Simulation summary

Compound	Symmetry	System	Method	Result
SrAuAg₂(11-20) surface	R3m	7.0 Å film	HSE06 hybrid DFT	calculated band-gap energy 0.0 eV
Pt2GeSn	Pmmn	neutral Pt vacancy, 32-atom cell	HISS	N(E) within ~0.4 eV of EF 0.300 states/eV per atom